First-principles data

r²SCAN run on wurtzite GaN with Nd on 33.3% of the cation sites, stress-free, one quasi-random Ga32Nd16N48 cell (remark: not checked against measurements) finished: thickness-mode electromechanical coupling coefficient kt² = 4.0 %
GGA-PBEsol run on wurtzite-type ZnS with magnesium substituted on 41.7% of the cation sites, stress-free, one quasi-random Zn28Mg20S48 cell (remark: not checked against measurements) finished: thickness-mode electromechanical coupling coefficient kt² = 1.8 %
r²SCAN+rVV10 run on wurtzite-type ZnO with cadmium substituted on 25% of the cation sites, (0001) film at 0% biaxial strain, one quasi-random Zn36Cd12O48 cell (remark: not checked against measurements) finished: thickness-mode electromechanical coupling coefficient kt² = 10.9 %